Computed values

r²SCAN+rVV10 with HSE06 band edges predicts that a PtO2 (100)/AlInP2 (112) [zincblende (110)] junction has a valence offset (film less substrate) of -0.33 eV and a conduction offset (film less substrate) of -0.40 eV.
r²SCAN+rVV10 with HSE06 band edges predicts that Fm-3m NaCl(100) on Cmcm Sr3Sn2O7(100) has a valence offset (film less substrate) of -1.01 eV and a conduction offset (film less substrate) of 1.55 eV.